First-principles data

## AgFeF4 (Cmmm), -0.5% uniaxial strain along [100]
PBE+U results
volume per atom: 15.1 Å^3/atom

## K2NbS6Ta (R3m), under an applied pressure of 4 GPa
DFT (PBEsol) results
volume per atom: 21.6 Å^3/atom